DFT results

| Compound | Case | Theory | Remark | Thermochemical threshold E_th(0 K) [eV] |
|---|---|---|---|---|
| the gas-phase dissociative ionization e⁻ + Ru(Me-amd)(CO) → Ru(CO) + Me-amd⁺ (rearranged) + 2 e⁻ | Me-amd: N,N'-dimethylacetamidinato | B2GP-PLYP-D3(BJ)//ωB97X-D3(BJ) | not checked against measurements | 11.72 |
| the gas-phase dissociative electron attachment e⁻ + RuMe(CO) → Ru(CO) + CH3⁻ | - | PBE0-D3(BJ)//ωB97X-D3(BJ) | not checked against measurements | 2.35 |
| gas-phase negative ion formation via e⁻ + TiCl₂Br₂ → TiClBr₂⁻ + Cl | - | PBE0-D3(BJ)//ωB97X-D3(BJ) | not checked against measurements | 1.60 |
| dissociative electron capture by gaseous GeFBr to give GeF + Br⁻ | - | PBE0-D3(BJ)//ωB97X-D3(BJ) | not checked against measurements | 0.37 |
| gas-phase EI fragmentation YOCl + e⁻ → [YCl]⁺ + O + 2e⁻ | - | r2SCAN-D4//ωB97X-D3(BJ) | not checked against measurements | 13.32 |
| dissociative electron capture by SiH₃SiH in the gas phase giving SiH + SiH₃⁻ | - | PBE0-D3(BJ)//ωB97X-D3(BJ) | not checked against measurements | 1.27 |
| the gas-phase ion-pair formation e⁻ + Ru(chd) → Ru⁻ + chd⁺ + e⁻ | chd: 1,3-cyclohexadiene | B2GP-PLYP-D3(BJ)//ωB97X-D3(BJ) | not checked against measurements; an atom's spin-orbit lowering may be too small | 9.77 |
| the gas-phase dissociative electron attachment e⁻ + HfF4(thf) → HfF3(thf)⁻ + F | thf: tetrahydrofuran | ωB97M-V//ωB97X-D3(BJ) | not checked against measurements | 6.51 |
| gas-phase dissociative ionization e⁻ + HfCl4(NMe3) → HfCl4⁺ + NMe3 + 2 e⁻ | - | PBE0-D3(BJ)//ωB97X-D3(BJ) | not checked against measurements | 12.25 |
| PF₃⁺ + Cr + 2e⁻ fragmentation channel of gas-phase Cr(PF₃) under electron ionization | - | CCSD(T)//ωB97X-D3(BJ) | not checked against measurements | 11.37 |
| the gas-phase dissociative electron attachment e⁻ + V(OiPr)3 → V(OiPr)2⁻ + OiPr | - | ωB97M-V//ωB97X-D3(BJ) | not checked against measurements | 3.07 |
| gas-phase ion-pair formation e⁻ + GaMe(OAc) → Ga(OAc)⁺ + CH3⁻ + e⁻ | - | ωB97M-V//ωB97X-D3(BJ) | not checked against measurements | 9.94 |
| gas-phase dissociative ionization e⁻ + MoOCl(OMe) → MoOCl + OCH3⁺ (rearranged) + 2 e⁻ | - | ωB97M-V//ωB97X-D3(BJ) | not checked against measurements | 11.23 |
| electron-induced heterolytic cleavage RhCl(CO)₂ → Rh(CO)₂⁺ + Cl⁻ in the gas phase | - | B2GP-PLYP-D3(BJ)//ωB97X-D3(BJ) | not checked against measurements; a ground state's spin is unsure | 8.11 |
| gas-phase EI fragmentation NiHCl + e⁻ → [NiCl]⁺ + H + 2e⁻ | - | ωB97M-V//ωB97X-D3(BJ) | not checked against measurements | 11.56 |
| the gas-phase ion-pair formation e⁻ + Ru(chd)(CO)3 → Ru(chd)(CO)2⁻ + CO⁺ + e⁻ | chd: 1,3-cyclohexadiene | B2GP-PLYP-D3(BJ)//ωB97X-D3(BJ) | not checked against measurements | 14.63 |
| the gas-phase dissociative electron attachment e⁻ + SiCl4(NHMe2) → SiCl4⁻ + HNMe2 | - | PBE0-D3(BJ)//ωB97X-D3(BJ) | not checked against measurements | -0.59 |
| the gas-phase dissociative electron attachment e⁻ + ReO2F → ReO2⁻ + F | - | r2SCAN-D4//ωB97X-D3(BJ) | not checked against measurements | 3.79 |
| the gas-phase dissociative ionization e⁻ + VOBr → VO + Br⁺ + 2 e⁻ | - | ωB97M-V//ωB97X-D3(BJ) | not checked against measurements | 15.54 |
| gas-phase reaction e + TiHCl → TiCl + H⁺ + 2e | - | ωB97M-V//ωB97X-D3(BJ) | not checked against measurements | 16.30 |
| gas-phase dissociative ionization e⁻ + Ru(MeCp)(NH2) → Ru(NH2)⁺ + MeCp + 2 e⁻ | - | PBE0-D3(BJ)//ωB97X-D3(BJ) | not checked against measurements | 11.58 |
| gas-phase dissociative electron attachment e⁻ + HfCl2(OMe)2 → HfCl(OMe)2 + Cl⁻ | - | B2GP-PLYP-D3(BJ)//ωB97X-D3(BJ) | not checked against measurements | 1.85 |
| the gas-phase dissociative ionization e⁻ + GeS → Ge + S⁺ + 2 e⁻ | - | CCSD(T)//ωB97X-D3(BJ) | not checked against measurements; an atom's spin-orbit lowering may be too small | 15.83 |
| gas-phase dissociative electron attachment e⁻ + InMe(OMe) → InMe + OCH3⁻ | - | r2SCAN-D4//ωB97X-D3(BJ) | not checked against measurements | 0.51 |
| dissociative (e, 2e) ionization of an isolated (TaCl₅)2 cluster into TaCl₅⁺ and TaCl₅ | - | ωB97M-V//ωB97X-D3(BJ) | not checked against measurements | 11.05 |
| gas-phase ion-pair formation e⁻ + NiCl2(thf) → NiCl2⁻ + THF⁺ + e⁻ | thf: tetrahydrofuran | r2SCAN-D4//ωB97X-D3(BJ) | not checked against measurements | 7.26 |
| gas-phase dissociative ionization e⁻ + SiMe3(CH2Ph) → SiMe2(CH2Ph) + CH3⁺ + 2 e⁻ | - | PBE0-D3(BJ)//ωB97X-D3(BJ) | not checked against measurements | 13.76 |
| gas-phase EI fragmentation TeHI + e⁻ → [TeI]⁺ + H + 2e⁻ | - | B2GP-PLYP-D3(BJ)//ωB97X-D3(BJ) | not checked against measurements | 10.76 |
| gas-phase dissociative ionization e⁻ + GeMe3(NH2) → GeMe2(NH2)⁺ + CH3 + 2 e⁻ | - | ωB97M-V//ωB97X-D3(BJ) | not checked against measurements | 9.24 |
| gas-phase negative ion formation via e⁻ + Al(GeH₃)Cl₂ → Al(GeH₃)Cl⁻ + Cl | - | PBE0-D3(BJ)//ωB97X-D3(BJ) | not checked against measurements | 2.94 |
| gas-phase dissociative ionization e⁻ + i-C3F7OCH3 → (CF3)2CFOCH2 + H⁺ + 2 e⁻ | parent molecule: heptafluoroisopropyl methyl ether | r2SCAN-D4//ωB97X-D3(BJ) | - | 17.64 |
| the gas-phase ion-pair formation e⁻ + GeMe3(SiH3) → GeMe3⁺ + SiH3⁻ + e⁻ | - | CCSD(T)//ωB97X-D3(BJ) | not checked against measurements | 8.13 |